Calculated properties

Calculations on the solute element Al at the (111)-oriented free surface of Cu (copper) (Fm-3m, No. 225) (surface: unreconstructed (557), step type: A, terrace width: 12.4 Å, step length per Al: 7.6 Å, substitution site: step-edge Cu) with GGA-PBEsol (remark: converged only to about 0.04 eV) yield a work function minus that of the bare surface of 0.04 eV.
With GGA-PBEsol, we obtain for the solute element Al at the (110)-oriented free surface of Mo (molybdenum) (Im-3m, No. 229) (stepped (5 4 -1) surface without reconstruction, 11.5 Å terraces, steps parallel to [1-11], one first-layer Mo at the bottom of the step replaced by Al every 8.1 Å along the step) (remark: converged only to about 0.04 eV) a work function minus that of the bare surface of 0.01 eV.